Simulation summary

Formula; Space group; System; Theory; Remark; Result
RbIrTe2; R-3m, No. 166; substitutional Ru on the Ir site, on 1 of 7 sublattice sites; revPBE0; doubtful; "computed max. energy gap near EF 1.525 eV; computed HOMO-LUMO energy gap ΔEHL 1.525 eV"
1T-NbS2; -; substitutional vanadium on the Nb site, on 1 of 9 sublattice sites; r2SCAN+D3(BJ); -; "unit-cell edge length a 3.374 Å; unit-cell edge length c 5.862 Å; average bond length at the dopant site (6 nearest neighbors) 2.437 Å; volumetric strain based on volume per atom 0.004 %"
CdHfF6; -; (001) film, about 8 Å thick, with H for the outermost F; r²SCAN; -; computed direct band gap 3.241 eV
WRu3Si2; P4/mmm; neutral Ru vacancy (13-fold site), 24-atom cell, from the pure elements; r²SCAN; doubtful; E_form 2.73 eV
Cd5HgSe5Te; Cm, No. 8; substitutional Sb on the Cd site (site 5 of 5), on 1 of 15 sublattice sites; HLE17; -; "computed max. energy gap near EF 1.092 eV; computed HOMO-LUMO energy gap ΔEHL 0.000 eV"
cubic Laves phase YCo2; Fd-3m, No. 227; -; GGA-PBEsol; -; "DOS near EF (about ±0.4 eV) 1.245 states/eV per atom; spin polarisation in the vicinity of the Fermi level -46.69 %; max. atomic spin moment ms 1.034 μB"
Sr2Ag2In; C2/c, No. 15; (100) surface, film thickness 5.1 Å; HSE; -; computed Eg 0.00 eV
CuSn4; P4/nbm, No. 125; (101) surface, film thickness 6.4 Å; PET-OMat-S (machine-learned potential); -; surface formation energy 0.37 J m⁻²
Rb2NiSb2; Cmcm, No. 63; (100) surface, film thickness 7.3 Å; vdW-DF3-opt1; -; CBM depth below vacuum 2.10 eV
La4CoBi2; Cmmm, No. 65; -; vdW-DF-cx; -; DOS near EF (about ±0.4 eV) 0.693 states/eV per atom
SnI2O6F2; -; substitutional Cl on the O site (site 1 of 3) in a sheet, on 1 of 18 sublattice sites; r2SCAN+rVV10; doubtful; CBM depth below vacuum 5.30 eV
Ca2PbI6; P-31m, No. 162; 2D form, 3 ML; rVV10; -; cleavage energy 0.25 J m⁻²